Ni_Fe in cubic BaFeO₃ (1 out of 7) was studied in r²SCAN (remark: doubtful: the cells may differ in a second way, such as a distortion that only some of them made, so their differences needn't come from the stated change), where its lattice parameter a equals 3.949 angstrom and its relative change in volume per atom equals 0.777 %.
Ba₄AsSe₂ in Cmcm was studied in r²SCAN, where its lattice parameter a equals 4.645 angstrom, its unit cell dimension b equals 15.32 angstrom and its c-axis lattice parameter equals 15.45 angstrom.
cesium tin fluoride in Pnma was studied in r²SCAN, where its lattice parameter a equals 6.826 angstrom, its unit cell dimension b equals 4.467 angstrom and its c-axis lattice parameter equals 14.68 angstrom.
intermetallic TiCo₈ in I4/mmm was studied in r²SCAN (remark: doubtful), where its lattice parameter a equals 7.556 angstrom and its c-axis lattice parameter equals 3.549 angstrom.
MnFe3B4 in Pmm2 was studied in PBEsol, where its lattice parameter a equals 2.865 angstrom, its unit cell dimension b equals 2.938 angstrom and its c-axis lattice parameter equals 7.428 angstrom.
N_C (next to 3 Mo and 1 Ta) in TaMoSiC₃ in P3m1 (1 out of 12) was studied in r²SCAN, where its lattice parameter a equals 3.175 angstrom, its c-axis lattice parameter equals 8.466 angstrom, its average bond length at the dopant site (4 nearest neighbors) equals 2.016 angstrom and its relative change in volume per atom equals -0.570 %.
Within r²SCAN, Mn substituting for Fe in Fe4Pd5 in I4/mmm (1 in 12) is found to have a lattice parameter a of 8.009 angstrom, a c-axis lattice parameter of 3.923 angstrom, an average bond length at the dopant site (12 nearest neighbors) of 2.717 angstrom and a relative change in volume per atom of 0.623 %.
Within PBEsol, Er substituting for Ti in tetragonal PbTiO3 in P4mm (1 in 8) is found to have a lattice parameter a of 3.872 angstrom, a c-axis lattice parameter of 4.395 angstrom, an average bond length at the dopant site (5 nearest neighbors) of 2.121 angstrom and a relative change in volume per atom of 3.748 %.
GdLa₃O (gadolinium lanthanum oxide) in Cmmm was studied in PBEsol, where its lattice parameter a equals 7.188 angstrom, its unit cell dimension b equals 7.197 angstrom and its c-axis lattice parameter equals 5.078 angstrom.
Within r²SCAN, Pb_Sn in Cd₂Sn₂P₃Sb in C2 (1 out of 8) is found to have a lattice parameter a of 13.36 angstrom, a unit cell dimension b of 6.074 angstrom, a c-axis lattice parameter of 6.135 angstrom, an average bond length at the dopant site (4 nearest neighbors) of 2.690 angstrom and a relative change in volume per atom of 0.702 %.
O_N (next to 3 Hf and 3 Zr) in Hf₃Zr₄TiN₈ (hafnium zirconium titanium nitride) in R-3m (1 out of 16) was studied in r²SCAN, where its lattice parameter a equals 6.391 angstrom, its c-axis lattice parameter equals 15.74 angstrom, its average bond length at the dopant site (6 nearest neighbors) equals 2.325 angstrom and its relative change in volume per atom equals 0.054 %.
Within r²SCAN, Cd substituting for Zn in MgZnSi2O6 in C2/c (1 in 4) is found to have a lattice parameter a of 9.718 angstrom, a unit cell dimension b of 9.050 angstrom, a c-axis lattice parameter of 5.284 angstrom, an average bond length at the dopant site (4 nearest neighbors) of 2.252 angstrom and a relative change in volume per atom of 0.488 %.
InGa4NAs4 in R3m was studied in r²SCAN, where its lattice parameter a equals 3.918 angstrom, its c-axis lattice parameter equals 47.85 angstrom, its density equals 5.541 g/cc, its mean nearest-neighbor separation equals 2.316 angstrom and its minimum interatomic distance equals 1.945 angstrom.
Pb_Sn in hexagonal Ti₃Sn (16.7% Pb-doped) was studied in r²SCAN, where its lattice parameter a equals 5.898 angstrom, its c-axis lattice parameter equals 4.759 angstrom, its average bond length at the dopant site (12 nearest neighbors) equals 2.972 angstrom and its relative change in volume per atom equals 0.510 %.
Within PBEsol, Co₄Ga₃Ge (cobalt gallium germanide) in P4/mmm is found to have a lattice parameter a of 2.844 angstrom and a c-axis lattice parameter of 11.45 angstrom.
KNaCu2Te2 in P-3m1 was studied in r²SCAN, where its lattice parameter a equals 4.415 angstrom and its c-axis lattice parameter equals 9.287 angstrom.
Fe_Ni (next to 4 Co, 4 Ir and 4 Ni) in intermetallic MoIrCo₃Ni₃ in P-4m2 (1 out of 12) was studied in PBEsol, where its lattice parameter a equals 3.559 angstrom, its c-axis lattice parameter equals 7.163 angstrom, its average bond length at the dopant site (12 nearest neighbors) equals 2.531 angstrom and its relative change in volume per atom equals 0.171 %.
Within PBEsol, Ge substituting for In (site 3 of 3) in In7Te10 in R32 (1 in 14) is found to have a lattice parameter a of 14.77 angstrom, a c-axis lattice parameter of 18.85 angstrom, an average bond length at the dopant site (4 nearest neighbors) of 2.750 angstrom and a relative change in volume per atom of -1.229 %.
Within HSE06, Ta_Ge in chalcopyrite cadmium germanium phosphide (1 out of 8) is found to have a lattice parameter a of 5.763 angstrom, a c-axis lattice parameter of 10.95 angstrom, an average bond length at the dopant site (4 nearest neighbors) of 2.399 angstrom and a relative change in volume per atom of 0.986 %.
intermetallic Pt₂ZnGa₂ in P-3m1 was studied in r²SCAN, where its lattice parameter a equals 4.224 angstrom and its c-axis lattice parameter equals 5.227 angstrom.
Mn substituting for Fe in delafossite CuFeO2 in R-3m (1 in 7) was studied in r²SCAN, where its lattice parameter a equals 3.002 angstrom, its c-axis lattice parameter equals 17.23 angstrom, its average bond length at the dopant site (6 nearest neighbors) equals 1.926 angstrom and its relative change in volume per atom equals -1.159 %.
Within r²SCAN, Zr_Hf in HfNb₂C₂ (hafnium niobium carbide) in C2/m (1 out of 7) is found to have a lattice parameter a of 5.432 angstrom, a unit cell dimension b of 9.875 angstrom, a c-axis lattice parameter of 3.231 angstrom, an average bond length at the dopant site (4 nearest neighbors) of 2.318 angstrom and a relative change in volume per atom of 0.272 %.
Within r²SCAN, CoAg2Cu3 in P-3m1 is found to have a lattice parameter a of 2.676 angstrom, a c-axis lattice parameter of 13.06 angstrom, a density of 9.539 g/cc, a mean nearest-neighbor separation of 2.602 angstrom and a minimum interatomic distance of 2.528 angstrom.
Within r²SCAN, Cu₂CdSnSeTe₃ in Cm is found to have a lattice parameter a of 8.699 angstrom, a unit cell dimension b of 8.712 angstrom and a c-axis lattice parameter of 7.444 angstrom.